Simulation summary

crystal & space group & method & shear elastic modulus [GPa] & E-modulus [GPa] & Poisson's ratio ν & calculated density [g/cc] & bulk modulus (K) [GPa] & universal anisotropy index A^U \\
\hline
TiNb2Ge6 & C222 & r²SCAN & 115 & 274 & 0.19 & 7.71 & 145 & 0.10 \\
La2AgZn & P4/mmm & r²SCAN & 20.9 & 55.2 & 0.32 & 6.92 & 49.7 & 1.0 \\
YNiCu & P-6m2 & r²SCAN & 21.2 & 59.4 & 0.40 & 6.65 & 95.0 & 1.1 \\
Ta3VRu2 & Cmmm & r²SCAN & 96.1 & 256 & 0.33 & 14.2 & 254 & 0.28 \\
Y8PtAs3Te4 & R-3m & r2SCAN+rVV10 & 42.6 & 106 & 0.25 & 6.34 & 70.7 & 0.85 \\
Pd4CuAl & C2/m & r²SCAN & 59.9 & 161 & 0.35 & 10.2 & 174 & 1.4 \\
Sr2CrHfO6 & I4/m & r2SCAN+U & 104 & 260 & 0.26 & 6.73 & 177 & 0.09 \\
ZrCu3Zn9 & C2/m & r²SCAN & 61.8 & 158 & 0.28 & 8.00 & 120 & 0.26 \\